Computed values

r2SCAN+rVV10 predicts that MgIn3As3Te [C2/m, no. 12] (remark: the magnetic order is undecided) has an unsigned degree of spin polarisation at EF of 51 %.
r2SCAN+rVV10 predicts that CsRbWMo2Tc3Sb3Se3 [P21/m, no. 11] (remark: the magnetic order is undecided) has an unsigned degree of spin polarisation at EF of 57 %.